Crystal & Space group & Case & Functional & Remark & Result \\
\hline
gaseous TaHF⁺ & - & triplet, cation of: fluorohydridotantalum & ωB97M-V//ωB97X-D3(BJ) & the singlet is spin-contaminated, so the true gap is probably about twice this & electronic energy of the singlet relative to the triplet 0.25 eV \\
wolfram & #229 & W vacancy at the 1/2⟨111⟩ screw dislocation, 1/2⟨111⟩ dislocation, line along ⟨111⟩, one defect every 8.2 Å along the dislocation & GGA-PBEsol & - & distance of its best site from the core's centre 1.5 Å; excess Voronoi volume of its best site in the clean core 3.4 % \\
Cl-covered AlN(10-10) at a coverage of 2.2 Cl atoms/nm², starting from the clean surface & - & reaction HCl(g) → Cl(surface) + 1/2 H2(g), cell area 0.93 nm² & RPBE//r2SCAN+rVV10 & not checked against measurements & mean reaction energy (from zero up to this coverage) -0.49 eV \\
Si(001)-(2×1):H surface with SB steps of the rebonded type, bare only at the reaction site & - & reaction Si2H6(g) → Si2H5* + H* (dissociative adsorption) at the two atoms of the upper terrace's last dimer (bare Si and bare Si), surface supercell of 4.73 nm² & HSE06-D3(BJ)//r2SCAN+rVV10 & not checked against measurements; a bare dimer is flat rather than buckled in some state & adsorption energy before reaction (negative if bound) -0.55 eV; reaction energy (from the separated reactants to the product) -2.54 eV \\
Ag5Ba & #191 & - & PBEsol + Boltzmann transport & the same calculation in r2SCAN missed its lab check & electron mean free path at 295 K, as ρλ over the phonon-limited resistivity (along a) 5.39 nm; electron mean free path at 295 K, as ρλ over the phonon-limited resistivity (along c) 7.48 nm; current-weighted electron mean free path at 295 K (along a) 7.03 nm; current-weighted electron mean free path at 295 K (along c) 8.25 nm \\
free-standing ZrO2 slab (parent phase: tetragonal P42/nmc, orientation: (101), cation layers: 6) & - & indexed on a 3.6 × 3.6 × 5.2 Å cell, 1×2 cell, bare, doped with 2 Y for Zr and 1 O vacancy per 91 Å² cell, dopants in the outermost cation layer & LDA on r2SCAN+rVV10 geometries & not checked against measurements & solution energy (taking up bixbyite Y2O3 and giving off monoclinic ZrO2) -0.751 eV per Y; change on doping in the vacuum-level step (face near the dopants minus far face) -0.38 eV \\
aqueous [Si(C6H5O)(OH)3] & - & tetrahedral, singlet, ligand bound by 1 phenolic O; ligand, in any protonation state: phenolate & ωB97M-V/SMD//B3LYP-D4 with 12 explicit outer waters & - & total intrinsic atomic orbital charge on the outer waters 0.13 e \\
CH3C(CH2)N_ads on molybdenum (110) & - & - & rev-vdW-DF2 & - & shortest bond from adsorbate C to surface Mo 2.22 Å; shortest bond from adsorbate H to surface Mo 2.07 Å; shortest bond from adsorbate N to surface Mo 2.06 Å; longest C-H bond length within the adsorbate 1.15 Å; longest C-C bond length within the adsorbate 1.50 Å; C-N bond length within the adsorbate 1.38 Å \\
a single Mo adatom on one layer of pseudomorphic Cu on Rh(111) & - & - & RPBE & not checked against measurements; the adatom is metastable, as it's lower once it enters or rearranges the surface; it may sink or react before it hops; it's partly embedded in the top layer; the added element's arrangement is assumed & hopping diffusion barrier in the easiest direction 0.601 eV; barrier for exchange with a surface atom 0.009 eV \\
gas-phase dissociative electron attachment e⁻ + GaH2(OEt) → GaH(OEt)⁻ + H & - & - & B2GP-PLYP-D3(BJ)//ωB97X-D3(BJ) & not checked against measurements & thermochemical threshold energy at 0 K 1.84 eV \\
moly disilicide & #139 & Ti on Mo's site at the stacking fault on (110), one half-crystal displaced by 1/4[1-11] relative to the other & r²SCAN & - & Bader charge of Ti (on the site nearest the fault plane) 1.20 e; distance from Ti to its nearest atom (on the site nearest the fault plane) 2.545 Å; Bader charge of Ti (far from the fault) 1.17 e; distance from Ti to its nearest atom (far from the fault) 2.588 Å; relaxation volume (far from the fault) 1.4 Å³ \\
reactant complex (RC) of MoCl5(g) + Si(OH)(NH2)3(g) → Mo(OSi(NH2)3)Cl4(g) + HCl(g) & - & doublet; second reactant: a molecular model of a silanol on nitride; surface modeled: silicon nitride & r2SCAN-D4//ωB97X-D3(BJ) & not checked against measurements & enthalpy at 298 K relative to the separated reactants -76.5 kJ/mol \\
gas-phase reaction AsMe2F → AsMe2 + F & - & - & CCSD(T)//PBE0-D3(BJ) & - & bond dissociation enthalpy at 298 K 446.3 kJ/mol \\
ordered Sc0.125Al0.875N & #8 & Ag on the Sc site (AgSc), alloy with ordered site occupancies & DD-RSH-CAM & a further charge may be stable & lowest stable charge -2 e \\
aqueous half-reaction [SeO4]²⁻ + 2 H⁺ + 2 e⁻ ⇌ [SeO3]²⁻ + H2O & - & - & PBE0-D3(BJ)/SMD//B3LYP-D4 with no outer waters & the same calculation in ωB97M-V/SMD missed its lab check; the method's mean absolute error on like measurements is 0.38 V & standard reduction potential vs SHE 0.58 V \\
the reaction AlH2I* → AlHI* + H* on Al/Ni-terminated NiAl(110) & - & - & rev-vdW-DF2 & - & Al-H distance in the transition state (breaking bond) 2.24 Å; magnitude of the transition state's imaginary frequency (rigid slab) 263 cm-1; net Bader charge on the adsorbate in the transition state 0.18 e; zero-point correction to the forward barrier -0.07 eV \\
amorphous Ta2O5 surface bearing 4.7 OH groups per nm² & - & reaction O-H* + MoOCl4 → O-MoOCl3* + HCl, supercell area of 1.27 nm² & optB88-vdW//r2SCAN+rVV10 & not checked against measurements; one patch of a glass that a learned potential made; other bonds change too; the slab has a lower form & reaction energy (from the separated reactants to the adsorbed products) -1.93 eV; reaction energy (from the separated reactants to the separated products) -1.44 eV; desorption energy of the gaseous product 0.50 eV \\
Pca2_1 HfO2 (100) slab in vacuum (2 cation layers) & - & polar axis along c, 2 H2O adsorbed on each surface per 25 Å² cell & PBEsol on r2SCAN+rVV10 geometries & not checked against measurements & energy relative to the bulk monoclinic (P21/c) phase and free H2O at 0 K -83.4 meV per cation; energy of the crystal that it was cut from relative to the bulk monoclinic (P21/c) phase 60.0 meV per cation \\
tetragonal (P42/nmc) phase of HfO2 doped with Mg on 3.12% of cation sites, with 1.56% of the O sites vacant for charge compensation & - & ε_xx = ε_yy = -3% referred to the polar phase's (111) plane, this phase's own lowest-energy orientation, one SQS realization, Hf31MgO63 & DFT-LDA & the same calculation in r2SCAN+rVV10 missed its lab check; the tetragonal cell is distorted, and is tetragonal only on average & energy relative to the polar Pca21 film -16.9 meV per formula unit \\
NiCl2(10-14) & - & reaction Ni(OCH3)* + Cl* + CH3OH(g) → Ni(OCH3)2* + HCl(g) at a top Ni atom (originally bonded to 5 Cl), cell area 1.44 nm² & r2SCAN+rVV10 & not checked against measurements & reaction energy of the ligand's uptake 0.47 eV \\
amorphous In-Ga-Zn oxide (In:Ga:Zn = 1:2:1) & - & Ga atom (neighbours O at 1.81, 1.82 and 1.90 Å; nearest metal Zn at 2.78 Å; 1.78 Å from the defect) with the most spin in its sphere at an O vacancy (charge +1; the missing O was bonded to 1 In, 2 Ga and 1 Zn; nearest metals Ga at 1.8 Å, In at 1.9 Å, Ga at 2.1 Å, Zn at 2.5 Å and Zn at 3.5 Å) & r²SCAN & a learned potential made the glass; this form is never the stable one in HSE06 & net s spin on the atom (in its PAW sphere) 0.051 electrons; net p spin on the atom (in its PAW sphere) 0.089 electrons; net d spin on the atom (in its PAW sphere) 0.019 electrons \\
α-cristobalite SiO2(101) with 4.9 Si-H per nm² & - & (dimethylamino)trimethylsilane adsorbed, 1.63 nm² cell & r2SCAN+rVV10 & not checked against measurements & molecular adsorption energy (negative if bound) -0.43 eV \\
low-density a-InGaZnO4 (ρ = 5.53 g/cm³) & - & O atom (bonded to 1 In, 1 Ga and 1 Zn; 3.79 Å from the defect) at an O vacancy holding one H (charge +1; as H on metal; the missing O was bonded to 1 In, 1 Ga and 1 Zn; nearest metals Zn at 1.9 Å, In at 2.1 Å, Ga at 2.7 Å, Zn at 3.4 Å and Zn at 3.4 Å) & HSE06 on r2SCAN geometries & such values missed their lab check; a learned potential made the glass; includes a lasting rearrangement of the glass; the sign means little, as η is near 1 & quadrupole coupling C_Q of ¹⁷O -4.64 MHz \\
initially bare Ni(110), after adsorbing 23.6 H per nm² & - & reaction 1/2 H2(g) → H(surface), 0.68 nm² cell & rev-vdW-DF2//r2SCAN+rVV10 & r2SCAN+rVV10 missed its lab check; its electronic state is in doubt & mean reaction energy (from zero up to this coverage) -0.37 eV; mean reaction energy (from 17.7 per nm² up to this coverage) -0.20 eV \\